Calculated properties

| compound | case | theory | remark | result |
|---|---|---|---|---|
| gaseous Cr(CO)5 | name: pentacarbonylchromium | PBE0-D3(BJ)//ωB97X-D3(BJ) | - | vertical IP 8.23 eV |
| SnO2 (P42/mnm) doped on the Sn site at an atomic ratio Hf/(Hf+Sn) of 4.17% (1.1×10²¹ cm⁻³) | periodically repeated neutral dopants, lattice constants fixed at the undoped r2SCAN values, no SOC | r²SCAN | the same calculation in HSE06 missed its lab check | computed E_g(doped) − E_g(undoped), taken between host-like band edges 0.158 eV |
| Ge(HO2)2(OH)4²⁻ ion in water solution | octahedral, singlet, ligand bound by 2 O, protonated at O ×2; ligand, in any protonation state: peroxide | ωB97M-V/SMD//B3LYP-D4 with 12 explicit outer waters | - | intrinsic atomic orbital charge summed over the explicit outer waters -0.67 e |
| *WO2F → *WOF + *O on t-WSi2(112) (tetragonal phase, Si-terminated) | - | RPBE//rev-vdW-DF2 | the saddle has no imaginary mode on a rigid slab; the surface itself rearranges; the barrier may be too low, as DFT didn't follow the whole path | E_TS − E_IS, with the adsorbed reactant as initial state 1.24 eV |